Simulation summary

Na6WP4 (P63mc), neutral Na vacancy, site 6c at 0.15 0.85 0, Na-rich by r²SCAN → defect formation enthalpy ΔH_f 2.03 eV
RbZn4(BO3)3 (P2/c, #13), Mn at the Zn position (Mn_Zn), on the 4g position, fractional coordinates 0.21, 0.33, 0.56 by r2SCAN with HSE06 band edges → zero-phonon transition energy for electron capture by the q = +1 defect 3.10 eV, Franck–Condon shift for electron capture at charge +1 1.43 eV, average phonon energy ⟨ħω⟩ for electron trapping at a defect of charge +1 84 meV, classical ΔE_b for nonradiative electron capture at charge +1 0.49 eV, vertical emission energy for radiative electron capture by the +1 state 1.68 eV, luminescence band width at 300 K for capture of an electron by the defect with charge +1 0.85 eV